{"compound": "K3Os2P3", "space_group": "P2_1/m", "method": "DFT-r2SCAN", "mean Bader basin volume (K) [Å³]": 21.6, "mean Bader basin volume (Os) [Å³]": 20.5, "mean Bader basin volume (P) [Å³]": 28.1}
{"compound": "NaLi2NpO4", "space_group": "I-4m2", "method": "r2SCAN+U", "mean Bader basin volume (Na) [Å³]": 7.0, "mean Bader basin volume (Li) [Å³]": 3.4, "mean Bader basin volume (Np) [Å³]": 15.3, "mean Bader basin volume (O) [Å³]": 15.6}